| crystal | symmetry | case | theory | remark | result |
|---|---|---|---|---|---|
| c-boron nitride | - | boron-on-nitrogen antisite defect, charge -2, atom: N with 4 B at 1.52 to 1.60 Å, 2.6 Å from the defect | PBEsol ΔSCF on r²SCAN geometries | such values missed their lab check | N 1s core-level shift relative to the perfect crystal -1.62 eV |
| w-aluminum nitride | - | substitutional scandium on the aluminum site, charge 0, atom: N with 4 Al at 1.91 to 1.93 Å, 3.0 Å from the defect | PBEsol ΔSCF on r²SCAN geometries | such values missed their lab check | N 1s core-level shift relative to the perfect crystal 0.18 eV |
| adsorbate-free Ir(111) | - | N atom (bonded to 2 C and Sn; one of 2 alike) of intact adsorbed Sn(NMe2)4, coverage 0.98 × 10¹⁴ cm⁻² | RPBE ΔSCF on r²SCAN+rVV10 geometries | not checked against measurements; partly dissociated, with a bond stretched by over 18%; at best metastable, as a reacted form is lower | N 1s core-level shift (CLS) from N bonded to 2 C and one Sn in the isolated Sn(NMe2)4 molecule, aligned to the vacuum level by adding the adsorbate-free slab's work function -0.91 eV |
| amorphous SiO2 surface at a coverage of 4.1 OH per nm² | - | N atom (in a molecule with no bond to the surface; bonded to H and 2 C; accepting an H bond from O) of intact adsorbed HNMe2, coverage 0.69 × 10¹⁴ cm⁻² | HSE06 ΔSCF on r²SCAN+rVV10 geometries | not checked against measurements; one small patch, and a learned potential made the glass; the surface is metastable, as it has a lower form; at best metastable, as a reacted form is lower | core-level N 1s binding-energy shift (relative to N bonded to H and 2 C in gaseous HNMe2) 1.04 eV |
| sinoite (disilicon dinitride oxide) | - | substitutional boron on the silicon site, charge -1, atom: N with 1 B at 1.61 Å and 2 Si at 1.71 Å, 1.6 Å from the defect | HSE06 ΔSCF on r²SCAN geometries | such values missed their lab check | N 1s core-level shift relative to the perfect crystal -1.30 eV |
| amorphous InGaZnO4 surface at a coverage of 6.9 OH per nm² | - | N atom (in C8H25N4Sn; bonded to H, 2 C and Sn; donating an H bond to O) of reacted Sn(NMe2)4 (turned into C8H25N4Sn (with H from the slab, on Ga and O)), coverage 0.86 × 10¹⁴ cm⁻² | PBEsol ΔSCF on r²SCAN+rVV10 geometries | not checked against measurements; one small patch, and a learned potential made the glass; the surface is metastable, as it has a lower form; other products may be lower | nitrogen 1s binding energy minus that of nitrogen bonded to 2 carbon atoms and one tin atom in gaseous Sn(NMe2)4 1.19 eV |
| TiN(100) (clean surface) | - | N atom (bonded to 3 C, and to Ti of the surface) of intact adsorbed NMe3, coverage 0.86 × 10¹⁴ cm⁻² | PBEsol ΔSCF on r²SCAN+rVV10 geometries | not checked against measurements; the hole is probably overscreened in this small cell | core-level N 1s binding-energy shift (relative to N bonded to 3 C in gaseous NMe3, after adding the adsorbate-free surface's work function) -0.60 eV |
| wurtzite gallium(III) nitride | P63mc, #186 | interstitial gallium, charge +3, atom: N with 5 Ga at 1.95 to 2.14 Å, 1.9 Å from the defect | HSE06 ΔSCF on r²SCAN geometries | such values missed their lab check | N 1s core-level shift relative to the perfect crystal 1.82 eV |